Calculated properties

MgNa<sub>2</sub>STe<sub>2</sub>Zn (Cm) by PET-OMAD-S (machine-learned potential) => V/N 26.6 Å³ per atom
Hf2Ru (P-3m1) by r²SCAN => ΔH<sub>f</sub> -0.34 eV per atom